{"compound": "TiN(111), with a full layer of O in the places of the next N, and H on one O in three, carrying the product of O-H* + Ru(dmbd)(CO)3 → O-Ru(CO)3(dmbd·H)*", "system": "reaction Ru(CO)3(dmbd·H)* + H2 → Ru(CO)2(dmbd·H)(H2)* + CO, 0.93 nm² cell, gas at 10 Pa", "method": "transition-state theory on optB88-vdW//r2SCAN+rVV10", "remark": "not checked against measurements", "log10 of the reaction probability at 250 °C": -7.1}
{"compound": "a-HfO₂ (F coverage: 6.7 nm⁻²)", "system": "tetrakis(ethylmethylamido)hafnium adsorbed, slab cell with a surface area of 1.19 nm²", "method": "r2SCAN+rVV10", "remark": "crowded by its periodic images; one patch of a glass that a learned potential made; the slab has a lower form", "change in the cell's dipole moment on adsorption (positive if its positive end points outward) [e Å]": 0.84, "zero-point vibrational energy correction to E_ads [eV]": 0.19, "harmonic ΔS of adsorption at 250 °C and 1 bar [J/(mol K)]": -298}
{"compound": "methylated a-SiO₂ representing SiOCH, with surface densities of 2.8 nm⁻² for Si-CH₃ and 1.4 nm⁻² for OH", "system": "H2 adsorbed on a full inhibitor layer of butyltrihydroxysilane (bound by Si(nBu)(OH)3 → SiC4H11O3* + H*; 2.8 per nm²), slab cell with a surface area of 1.45 nm²", "method": "r2SCAN+rVV10", "remark": "one patch of a glass that a learned potential made; the slab may have a lower form", "change in the cell's dipole moment on adsorption (positive if its positive end points outward) [e Å]": 0.05, "zero-point vibrational energy correction to E_ads [eV]": 0.05, "harmonic ΔS of adsorption at 250 °C and 1 bar [J/(mol K)]": -65}
{"compound": "Cu₂O(100) surface bearing 5.6 bridging OH groups per nm², representing the native oxide of copper", "system": "reaction HfCl4 → HfCl3* + Cl* at a full inhibitor layer of 3-hexyne (bound by hexyne + H* → C6H11*; 2.8 per nm²), 1.43 nm² supercell, gas pressure 10 Pa", "method": "transition-state theory on optB88-vdW//r2SCAN+rVV10", "remark": "not checked against measurements; from a constrained structure, not a true saddle; in the adsorbed product the ligand only bridges to the surface; no saddle was found; the product can fall back, so it assumes a further step that takes 1 s; with estimated vibrations", "log10 of net reaction events per site per second at 150 °C, disregarding competing reactions": 2.3, "log10 of net reaction events per site per second at 250 °C, disregarding competing reactions": -0.5, "log10 of net reaction events per site per second at 350 °C, disregarding competing reactions": -2.4}
{"compound": "W(110) (clean surface)", "system": "reaction MoCp2H2 → MoH(C5H5)2* + H* (MoCp2H2 = bis(cyclopentadienyl)dihydridomolybdenum) at a full inhibitor layer of aniline (bound by aniline → C6H6N* + ½ H2; 2.7 per nm²), less one molecule per cell,, slab cell with a surface area of 1.48 nm²", "method": "rev-vdW-DF2//r2SCAN+rVV10", "remark": "not checked against measurements; other bonds change too", "final-state energy with products adsorbed, relative to reactants at infinite separation [eV]": -1.58}
{"compound": "Ru(0001), with a quarter layer of O in hcp hollows (2×2)", "system": "bis(ethylcyclopentadienyl)ruthenium adsorbed on a full inhibitor layer of (dimethylamino)trimethylsilane (bound by SiMe3(NMe2) → SiC3H9* + C2H6N*; 1.1 per nm²), less one molecule per cell,, 1.76 nm² cell", "method": "rev-vdW-DF2//r2SCAN+rVV10", "remark": "not checked against measurements", "adsorption energy of the intact molecule, negative when bound [eV]": -1.21}
{"compound": "Cu(111) (clean surface)", "system": "reaction HfCp(NMe2)3 → Hf(C5H5)(NMe2)2* + NMe2* (HfCp(NMe2)3 = (cyclopentadienyl)tris(dimethylamido)hafnium) at a full inhibitor layer of (dimethylamino)dimethyl(octyl)silane (bound by SiMe2(nOct)(NMe2) → SiC12H28N* + ½ H2; 1.3 per nm²), slab cell with a surface area of 1.48 nm²", "method": "optB88-vdW//r2SCAN+rVV10", "remark": "not checked against measurements; an unconfirmed saddle", "apparent barrier (transition state vs. separated reactants) [eV]": 1.43, "surface reaction barrier starting from the adsorbed state [eV]": 2.43, "change in transition-state energy due to the inhibitor (inhibited − uninhibited, most favorable site on each) [eV]": 1.83}
{"compound": "Si(100)-(2×1) with one Si–NH₂ and one Si–H per dimer and all Si–NH₂ sites along the same edge of the row", "system": "reaction Ru(tmm)(CO)3 → Ru(tmm)(CO)2* + CO (Ru(tmm)(CO)3 = tricarbonyl(trimethylenemethane)ruthenium) at a full inhibitor layer of butanethiol (bound by BuSH + NH2* → C4H9S* + NH3; 3.4 per nm²), 1.18 nm² supercell, gas pressure 10 Pa", "method": "transition-state theory on HSE06-D3(BJ)//r2SCAN+rVV10", "remark": "not checked against measurements; a higher saddle may lie on the way; with estimated vibrations", "log10 of the forward rate constant from the adsorbed state (s⁻¹) at 250 °C": -9.4}